Computed values

monoclinic C7H8N4Te [P2_1, #4] was studied in LDA (remark: doubtful), where its direction-averaged hole mass m_h (harmonic mean) equals 5.296 mₑ. Within GGA-PBEsol, tetragonal YBiO4 [I4_1/amd, #141] ((001)-plane biaxial strain: -2.4%, cell clamped out of plane) is found to have a direction-averaged hole mass m_h (harmonic mean) of 0.651 mₑ, a strain-induced change in total energy of 15.09 meV atom⁻¹ and an average in-plane stress (tensile positive) of -6.526 GPa. Within GGA-PBEsol, Cd8Mg2SeSTe8 [P1] is found to have a direction-averaged hole mass m_h (harmonic mean) of 0.199 mₑ. monoclinic AlNF [C2/m, #12] (same cell size and shape as InNF) was studied in optB86b-vdW, where its direction-averaged hole mass m_h (harmonic mean) equals 0.899 mₑ. Within GLLB-SC, monoclinic C8H18N2O4 [C2/m, #12] (remark: doubtful) is found to have a direction-averaged hole mass m_h (harmonic mean) of 3.881 mₑ. Within GGA-PBEsol, ZrO2 [P42/nmc] (+0.75% shear strain between [001] and [110]) (remark: doubtful) is found to have a direction-averaged hole mass m_h (harmonic mean) of 1.554 mₑ. Within rVV10, beta-KrF2 [P42/mnm] is found to have a direction-averaged hole mass m_h (harmonic mean) of 2.091 mₑ. rhombohedral Pb3CdS2Se2 [R3m, #160] (biaxially strained by -2.25% in the (11-20) plane) was studied in TASK, where its direction-averaged hole mass m_h (harmonic mean) equals 0.327 mₑ. orthorhombic ordered Sc0.2Al0.8N [Immm, #71] (biaxially strained by -3.6% in the (001) plane) was studied in r²SCAN, where its direction-averaged hole mass m_h (harmonic mean) equals 0.562 mₑ, its median optical excitation energy equals 9.538 eV and its average in-plane stress (tensile positive) equals -25.90 GPa. orthorhombic YSc3In2N6 [Amm2, #38] (biaxially strained by -3.6% in the (001) plane) was studied in rSCAN, where its direction-averaged hole mass m_h (harmonic mean) equals 0.524 mₑ, its strain-induced change in total energy equals 39.79 meV atom⁻¹ and its average in-plane stress (tensile positive) equals -14.37 GPa. tetragonal K2MgCl2Br2 [I4/mmm, #139] was studied in SCAN, where its direction-averaged hole mass m_h (harmonic mean) equals 1.769 mₑ. Within rev-vdW-DF2, rhombohedral Sn2GeS6 [R-3, #148] (at 1 GPa) is found to have a direction-averaged hole mass m_h (harmonic mean) of 0.721 mₑ. Within r²SCAN, tetragonal K3MnO4 (potassium hypomanganate) [I-42m, #121] (remark: doubtful) is found to have a direction-averaged hole mass m_h (harmonic mean) of 4.931 mₑ. Within rev-vdW-DF2+SOC, cubic MgZrIrIn [F-43m, #216] is found to have a direction-averaged hole mass m_h (harmonic mean) of 0.766 mₑ. Within GGA-PBEsol, monoclinic CdZn4S2Te3 [Cm, #8] (remark: doubtful) is found to have a direction-averaged hole mass m_h (harmonic mean) of 0.206 mₑ. orthorhombic C14H8Se2 [Pbca, #61] (at 4 GPa) was studied in LDA, where its direction-averaged hole mass m_h (harmonic mean) equals 1.021 mₑ. vacancy-ordered double perovskite rubidium hexachloroplatinate(IV) (biaxially strained by +1% in the (001) plane) was studied in GGA-PBEsol (remark: doubtful), where its direction-averaged hole mass m_h (harmonic mean) equals 2.581 mₑ. Within LDA, monoclinic CaOF [C2/m, #12] (biaxially strained by +3.6% in the (001) plane) (remark: doubtful) is found to have a direction-averaged hole mass m_h (harmonic mean) of 6.901 mₑ. Ag3P [Pm-3m] was studied in r²SCAN, where its direction-averaged hole mass m_h (harmonic mean) equals 0.654 mₑ, its elastic modulus C11 equals 129.7 GPa, its elastic modulus C12 equals 11.11 GPa and its elastic modulus C44 equals -0.83 GPa. Within HSE06, B-tantalum(V) oxide ([100] axis strained uniaxially by -1.5%) (remark: doubtful) is found to have a direction-averaged hole mass m_h (harmonic mean) of 4.439 mₑ. A free-standing 2D crystal of InGaSSe was studied in r²SCAN, where its direction-averaged hole mass m_h (harmonic mean) equals 0.641 mₑ. GaBN2 [Aem2] (at 4 GPa) was studied in LDA (remark: doubtful), where its direction-averaged hole mass m_h (harmonic mean) equals 1.010 mₑ. orthorhombic Al6S2OSe6 [Imm2, #44] was studied in HLE16, where its direction-averaged hole mass m_h (harmonic mean) equals 3.396 mₑ. Within WC, tetragonal KRb3Li4Te4 [I4mm, #107] ((001)-plane biaxial strain: -1.5%, cell clamped out of plane) (remark: doubtful) is found to have a direction-averaged hole mass m_h (harmonic mean) of 0.731 mₑ.